{"formula": "SiH2I2 on clean RuAl(110)", "case": "not dissociated, surface concentration 1.00E14 cm-2", "xc": "rev-vdW-DF2", "remark": "at best metastable, as a reacted form is lower in r2SCAN+rVV10", "shortest interfacial I-Ru bond, adsorbate I to substrate Ru [Å]": 2.71}
{"formula": "SiH2I2 adsorbed on the clean Ru(0001) surface", "case": "coverage 0.99 per nm², reacted: split into Si (on Ru), 2 × H (on Ru) and 2 × I (on Ru), 2 Si-H and 2 I-Si bonds opened", "xc": "r2SCAN+rVV10", "shortest interfacial I-Ru bond, adsorbate I to substrate Ru [Å]": 2.69, "shortest interfacial Si-Ru bond, adsorbate Si to substrate Ru [Å]": 2.31, "shortest interfacial H-Ru bond, adsorbate H to substrate Ru [Å]": 1.85}